Simulation summary

Ca2CdSnH8 (space group P4mm, #99) / PBE+D3(BJ) / D_calc 3.664 g cm⁻³ / mean NN distance 2.058 angstrom / lattice constant a 3.889 angstrom / c 9.567 angstrom / avg. 1NN shell distance (H site) 2.224 angstrom
HfGeO4 (space group P21/m) / DFT-PBE / D_calc 7.430 g cm⁻³ / mean NN distance 1.873 angstrom / lattice constant a 5.861 angstrom / b 3.695 angstrom / c 7.003 angstrom / conventional-cell β 111.8 °